DFT results

- the aqueous reaction Si(CH3)3(NHSi(NH2)3) + H2O → Si(CH3)3(NH2) + Si(OH)(NH2)3, undissociated molecules at 1 mol/L in pure water, no explicit solvent: DLPNO-CCSD(T)/CBS//B3LYP-D4 plus ωB97M-V/SMD solvation (remark: checked against only a few measurements) Gibbs free energy change for the reaction at 25 °C -41.1 kJ/mol